Calculated properties

MoF5* + Al* → MoF4* + AlF* on Mo(110) predosed to 14.3 Al per nm², 1.12 nm² surface supercell
functional: rev-vdW-DF2
transition-state Mo–F bond length for the bond being broken: 2.56 Å
length of the forming F-Al bond in the transition state: 2.74 Å
imaginary frequency of the transition state (magnitude, rigid slab): 59 cm^-1
net QTAIM charge on the adsorbate in the transition state: -3.06 e
zero-point energy correction to the forward activation energy: -0.01 eV